1. (130)-oriented YNiCu surface (Cmcm), without spin polarization: r2SCAN vacuum work function 3.40 eV
2. (110)-oriented L21 Co2ZnGe surface: r2SCAN vacuum work function 4.84 eV
3. (100)-oriented LaPd2Sb2 surface (P4/nmm): r2SCAN+rVV10 vacuum work function 4.21 eV
4. (111)-oriented Ti3AuN surface (Pm-3m): PBEsol vacuum work function 4.69 eV
5. (100)-oriented Zr3PbC surface (Pnma): r2SCAN vacuum work function 3.02 eV
6. (11-20)-oriented LaNbGe3 surface (P6_3/mmc): r2SCAN+rVV10 vacuum work function 4.40 eV
7. (010)-oriented La3Ru8B6 surface (Fmmm): r2SCAN vacuum work function 2.95 eV
8. SnIr2O6 (C2/m), (001) surface: r2SCAN+rVV10 vacuum work function 5.56 eV
9. (11-20)-oriented Zr2RuGa3 surface (P6_3/mmc): r2SCAN+rVV10 vacuum work function 4.15 eV
10. (101)-oriented Hf5C4O surface (C2/m): r2SCAN vacuum work function 2.83 eV
11. (11-1)-oriented Ni5B2 surface (C2/c), without spin polarization: r2SCAN vacuum work function 4.85 eV
12. AlHf6N3 (P21/m), (100) surface: r2SCAN vacuum work function 3.80 eV